the reaction cyclo[C(CC)CCHCHCHCH]* → cyclo[CCCHCHCHCH]* + C2* on Mo(111)
functional: r²SCAN+rVV10//rev-vdW-DF2
remark: the same calculation in rev-vdW-DF2 missed its lab check
activation energy from the adsorbed reactant: 0.80 eV

COOH* → CO2* + H* on the Al-terminated Al3Ta(110) surface
functional: optB88-vdW//rev-vdW-DF2
remark: the same calculation in rev-vdW-DF2 missed its lab check; further bonds break past the saddle
activation energy from the adsorbed reactant: 0.95 eV

Ta(CH3OH)(NH)* → Ta(NH)* + CH3OH* on TaN(10-11) (ε phase, N-term.)
functional: rev-vdW-DF2
remark: this method missed its lab check
activation energy from the adsorbed reactant: 1.10 eV

the reaction Ru(cyclo[CH2CHCHCHCHCH])* → Ru* + cyclo[CH2CHCHCHCHCH]* on Ru(10-15)
functional: RPBE//rev-vdW-DF2
remark: DFT didn't follow the whole path
activation energy from the adsorbed reactant: 1.47 eV

loss of one N atom from adsorbed NCCN to the Rh(111) surface, leaving CCN* and N*
functional: RPBE//rev-vdW-DF2
activation energy from the adsorbed reactant: 0.78 eV

reaction SiH2Cl2* → SiH2Cl* + Cl* on Si-terminated C54-TiSi2(111) precovered with 10.3 Cl per nm², 1.36 nm² cell
functional: rev-vdW-DF2
remark: this method missed its lab check on clean surfaces' barriers; the surface itself rearranges; the layer rearranges into a lower form than its reference; an adsorbed state may be short-lived; the layer has a lower arrangement that the search missed; counts from the reactant's rearranged layer; may include a further rebuilding of the surface; only an estimate, as no saddle converged
activation energy from the adsorbed reactant: 3.02 eV
reverse activation barrier from the separately adsorbed products: 2.86 eV

CH2CNC* → CH2C* + CN* on Ir(111)
functional: rev-vdW-DF2
remark: this method missed its lab check
activation energy from the adsorbed reactant: 0.64 eV

decomposition HCN* → CN* + H* over Al-terminated γ-TiAl(110)
functional: optB88-vdW//rev-vdW-DF2
remark: the same calculation in rev-vdW-DF2 missed its lab check
activation energy from the adsorbed reactant: 1.01 eV
saddle-point energy with respect to the gaseous reactant: -1.52 eV

loss of one H atom from adsorbed C2H5 to the Ni/Si-terminated NiSi(111) surface, leaving C2H4* and H*
functional: optB88-vdW//rev-vdW-DF2
remark: the same calculation in rev-vdW-DF2 missed its lab check
activation energy from the adsorbed reactant: 1.62 eV

reaction cyclo[CH(Si)CHCHCHCH]* → (Cp)* + Si* on Si-terminated TaSi2(10-12)
functional: r²SCAN+rVV10//rev-vdW-DF2
remark: the same calculation in rev-vdW-DF2 missed its lab check
activation energy from the adsorbed reactant: 1.15 eV

the reaction SiH2OH* → SiH2* + OH* on W(110)
functional: optB88-vdW//rev-vdW-DF2
remark: the same calculation in rev-vdW-DF2 missed its lab check
activation energy from the adsorbed reactant: 0.55 eV

scission of chemisorbed SiH2I2 into adsorbed SiH2I and adsorbed I on CsCl-type RuSi(110) with Ru/Si termination
functional: rev-vdW-DF2
remark: this method missed its lab check; it probably has a faster way to split; only an estimate, as no saddle converged
activation energy from the adsorbed reactant: 0.14 eV
saddle-point energy with respect to the gaseous reactant: -1.75 eV

CHCC* → CH* + C2* step on the Si-terminated IrSi(011) surface, indexed with b < a < c
functional: RPBE//rev-vdW-DF2
activation energy from the adsorbed reactant: 1.51 eV